Calculated properties

Crystal & System & Functional & Remark & Binding energy of the W 4f7/2 photoemission line (zero at the Fermi level, calibrated using one measured line) [eV] & W 4f7/2 CLS relative to the substrate component [eV] \\
\hline
uncovered (110) face of tungsten & surface W atom (bonded to 10 W, and to 2 F of the adsorbate; level with the adsorbate-free surface's top heavy atom) beside reacted SF6 (split into FS (on W) and 5 × F (on W)), coverage 0.88 per nm² & PBEsol ΔSCF on r²SCAN+rVV10 geometries & its lab check passed, but had no case like this; other products may be lower & 31.55 & 0.15 \\